Simulation summary

- the second intermediate in the aqueous cleavage of the Si-N bond of SiF3-N(CH3)SiH3 (a cluster model of SiCN) by water (helped by H3PO4), 3 further explicit waters, etchant at 1 mol/L, associative path; at this point: adduct: B3LYP-D4/C-PCM Si-N distance (bond to the leaving group) 1.935 Å, Si-O distance (new bond) 1.662 Å, angle between the new bond and the bond to the leaving group 86 degrees
- second saddle point on the hydrolysis pathway of the Si-N bond of SiF$_3$-N(SiH$_3$)$_2$, a Si3N4 cluster model, in water, no further explicit waters, etchant at 1 mol/L, associative path; at this point: H transfer: B3LYP-D4/C-PCM Si-N distance (bond to the leaving group) 1.895 Å, magnitude of the imaginary frequency 1388 cm-1